Simulation summary

Calculations on an In atom (bonded to 6 O; 2.74 Å from the defect) at interstitial H (charge +1; as a hydroxyl; nearest metals Ga at 2.4 Å, Zn at 2.6 Å, Ga at 2.6 Å, In at 2.7 Å and In at 2.7 Å) in amorphous InGaZnO4 quenched at 270 K/ps with LAK on r2SCAN geometries (remark: such values missed their lab check, which had only other elements; a learned potential made the glass) yield a ¹¹⁵In NMR quadrupolar coupling parameter C_Q of -148 MHz.